Computed values

A Ga atom (bonded to 4 O; 3.91 Å from the defect) at an O vacancy (charge 0; the missing O was bonded to 4 In; nearest metals In at 1.8 Å, In at 2.2 Å, In at 2.3 Å, In at 2.4 Å and Ga at 3.6 Å) in amorphous In-Ga mixed oxide with a molar In-to-Ga ratio of 3:1 was studied in LAK on r2SCAN geometries (remark: such values missed their lab check; a learned potential made the glass), where its gallium-71 quadrupolar coupling C_Q equals 18.4 MHz.